Calculated properties

* Ti₃SrCa₂O₉ (Amm2, no. 38), -4.5% axial strain in the [100] direction: GLLB-SC calculated band gap 4.55 eV
* Hg₂Cd₄SeTe₅ (P3m1, no. 156): DFT-LDA (remark: doubtful: it includes the strain energy of another functional's geometry) energy of formation -0.19 eV per atom
* VPtS2Se2 (P-3m1), +1.6% biaxial strain in the (0001) plane, other dimensions held: PBE+D3(BJ) density of states within about 0.4 eV of the Fermi level 0.491 states/eV per atom, spin polarisation near the Fermi level 71.13 %, largest spin moment on one atom 1.335 μB, energy relative to the unstrained cell 5.200 meV/atom, mean in-plane stress, positive in tension 2.788 GPa
* SnHfS₄ (Cmmm, no. 65), pressure: 0.5 GPa: GGA-PBE density of states within about 0.2 eV of the Fermi level 0.072 states/eV per atom
* scheelite strontium tungstate (I4₁/a, no. 88), +3.6% axial strain in the [001] direction: GGA-PBEsol mean transverse strain -0.807 %
* ordered Cd₀.₅Zn₀.₅Te (R3̄m, no. 166): GGA-PBEsol density of states within about 0.2 eV of the Fermi level 0.439 states/eV per atom, mean Fermi velocity 5.516 10⁵ m/s
* lithium arsenide (Li₃As) (P6₃/mmc, no. 194): GGA-PBEsol calculated smallest direct gap 1.803 eV
* GeSi₃C₃Sn (P3m1, no. 156): r2SCAN+rVV10 density of states within about 0.4 eV of the Fermi level 0.129 states/eV per atom